Computed values

With optB88-vdW, we obtain for Au$_3$SbSeTe$_3$ (R3m) a formation energy of 0.11 eV per atom.
With MS-PBEl, we obtain for ScCu$_4$In (F$\bar{4}$3m) (remark: doubtful: it includes the strain energy of another functional's geometry) a formation energy of -0.31 eV per atom.